DFT results

Compound & Space group & Theory & Volume per atom [Å3/atom] \\
\hline
ordered Ga$_{0.5}$Al$_{0.5}$Si$_{2}$As & P6$_{3}$mc, no. 186 & r²SCAN+rVV10 & 21.3 \\
Nb$_{2}$ScB$_{6}$ & P6/mmm, no. 191 & r2SCAN meta-GGA & 9.4 \\